Simulation summary

We ran DFT-r2SCAN on a cobalt tellurite(001) slab (space group #62) (5.3 Å thin film) (remark: not the ground state) and found that its total magnetic moment per atom is 0.60 μB/atom.